Computed values

A Ga atom (with a share of the trapped electrons; neighbours O at 1.83 and 1.90 Å; H at 1.65 Å; nearest metal In at 2.86 Å; 1.37 Å from the defect) at an O vacancy with one H 2.3 Å away (charge -1; as H on metal; the missing O was bonded to 2 In and 1 Ga; the metals nearest to the vacant site are Ga at 1.4 Å, In at 1.8 Å, In at 2.2 Å, Ga at 3.3 Å and Zn at 3.5 Å) in amorphous InGaZnO4 cooled from the melt at 3 K/ps was studied in r²SCAN ΔSCF (remark: not checked against measurements; a learned potential made the glass; metals trap two of the electrons, and in HSE06 such forms are almost never as stable as charge +1; without the cell's charged background, about 0.2 eV higher per unit of positive charge), where its Ga 2p BE shift vs. mean Ga BE of the defect-free film equals -0.39 eV.